First-principles data

MACE-MPA-0 (machine-learned potential) gives Pd1 Pt1 S2 (P-3m1) (remark: without LO-TO splitting) a highest-frequency Γ mode without LO–TO splitting of 219 cm^-1. r2SCAN gives Cr1 K3 Ni1 O4 (Cmcm) a magnetic moment per atom of 0.33 Bohr magnetons per atom. SevenNet-l3i5 (machine-learned potential) predicts that Li2 Nb1 O6 Ta1 (P4/m) has a shear modulus (VRH average) of 92.19 GPa, a Young's modulus E in the Hill approximation of 227.7 GPa, an elastic stiffness c11 of 223.3 GPa, an elastic stiffness c12 of 105.4 GPa, an elastic stiffness c13 of 47.79 GPa and an elastic stiffness c33 of 474.4 GPa. HSE06@PBE predicts that Ge1 Hf3 O8 (P3) has a theoretical lowest direct band-gap energy E_dir of 6.202 eV. GFN1-xTB (tight binding) gives cooperite (platinous sulfide) ((100)-plane biaxial strain: +3%) a strain-induced change in total energy of 12.83 meV/atom and an average in-plane stress (tensile positive) of 3.551 GPa. MACE-MPA-0+D3(BJ) (machine-learned potential) gives tantalum(V) oxide (Ta2O5) (Pmmn) a total-energy difference E − E_Pbam of -107.2 meV/atom. LAK predicts that Au2CuInSn4 (P2/m) has an electronic density of states near the Fermi level (within about 0.2 eV) of 0.385 states/eV per atom. PBE gives Co10 Cu1 Ni1 (P3m1) (remark: doubtful) an electronic density of states near the Fermi level (within about 0.4 eV) of 0.943 states/eV per atom and a spin polarisation in the vicinity of the Fermi level of -61.34 %. PBE gives trigonal tellurium (+2.4% uniaxial deformation along [0001]) a frequency of the lowest Γ-point optical mode (negative values denote imaginary frequencies) of 78.78 cm^-1. GFN1-xTB (tight binding) predicts that tetragonal cuprous mercuric iodide (+2.4% uniaxial deformation along [110]) has a CBM effective mass of 0.25 m₀. MACE-MPA-0 (machine-learned potential) predicts that Ga1 In4 P5 (R3m) has a bulk elastic modulus of 68 GPa. r2SCAN gives C1 Fe2 Hf1 (Fm-3m) (remark: doubtful: it includes the strain energy of another functional's geometry) a formation energy of 1.00 eV per atom. optB88-vdW gives Co5 Fe6 V1 (Cmmm) ([100], [010] shear strain component = +6.75%) (remark: doubtful) a magnetic moment per atom of 1.86 Bohr magnetons per atom. rev-vdW-DF2 gives Ge2Ga2O5 (P-3m1) a mean atomic volume of 11.9 Å³ per atom. GFN1-xTB (tight binding) gives C2 Ge4 Si5 Sn1 (Cm) a shear sound speed (polycrystalline) of 3.277 km/s and a Debye temperature (elastic) of 408.2 K. PET-OMat-S (machine-learned potential) gives Cu4 Ru1 (R-3m) a bulk elastic modulus of 164 GPa. PBE predicts that Au3 La1 (Fm-3m) (remark: without LO-TO splitting) has a highest-frequency Γ mode without LO–TO splitting of 118 cm^-1. PBE gives HfZrO4 (P21/c) a ρ of 7.168 g cm⁻³, a nearest-neighbor distance averaged over all atoms of 2.097 Å, a length of lattice vector a of 5.861 Å, a unit-cell edge length b of 4.881 Å, a unit-cell parameter c of 5.860 Å and a β (conventional cell) of 112.7 deg. LDA gives Ge3 Sn1 (P-4m2) a mean atomic volume of 24.5 Å³ per atom. PBEsol predicts that ferric niobate (FeNbO4) (Cmmm) ((001)-plane biaxial strain: -1%) (remark: not the ground state) has a length of lattice vector a of 6.463 Å, a unit-cell edge length b of 6.632 Å, a unit-cell parameter c of 3.048 Å, a ρ of 5.407 g cm⁻³, a nearest-neighbor distance averaged over all atoms of 1.974 Å and a shortest Nb–neighbor distance in the first coordination shell of 1.955 Å. rev-vdW-DF2 gives PBr3 (P63) an elastic stiffness c33 of 10.13 GPa, an elastic stiffness c44 of 4.85 GPa and a VRH Poisson's ratio of 0.254. PBE+U+SOC gives Ca1 La1 O6 Ti2 (Fm-3m) (at 4.5 GPa) an electronic density of states near the Fermi level (within about 0.2 eV) of 0.289 states/eV per atom. WC predicts that B4 Co1 Fe2 Pt1 (Pm) has a magnetic moment per atom of 0.12 Bohr magnetons per atom. MACE-MPA-0 (machine-learned potential) gives Hf1 Se4 Ti1 (P-4m2) (remark: without LO-TO splitting) a highest-frequency Γ mode without LO–TO splitting of 217 cm^-1.